formula, space group, functional, lowest ω_opt(Γ) (< 0 if imaginary) [cm⁻¹]
In2PAs, P3m1, PBEsol, 28.98